Simulation summary

Formula; Symmetry; Functional; Longitudinal sound speed of a polycrystal [km/s]; Shear sound speed of a polycrystal [km/s]; Debye temperature from the elastic constants [K]
Al4Ni5Si6; I4/mmm, tetragonal; r2SCAN, from the elastic constants; 7.29; 3.87; 538
HNSi; Iba2, orthorhombic; r2SCAN, from the elastic constants; 5.69; 3.83; 301